rock-salt SnAs (space group Fm-3m), Sb substituting for As, 12.5% Sb; r2SCAN meta-GGA (remark: doubtful); DOS near EF (about ±0.4 eV): 0.376 states/eV per atom
ordered Sc0.75In0.25N (space group C2/m), indium-site germanium (Ge_{In}), 1 in every 4 substituted; DFT (PBE); calculated widest DOS gap near the Fermi level EF: 0.808 eV; calculated HOMO-LUMO energy gap ΔEHL: 0.000 eV
Mg3Cd (space group Pm-3m), (111) surface, 12.5 Å film; DFT (PBE); vacuum work function: 3.9 eV
CSi3 (space group P3m1), (11-20) slab, 5.1 Å thick film; DFT (PBEsol); DOS near EF (about ±0.2 eV): 0.113 states/eV per atom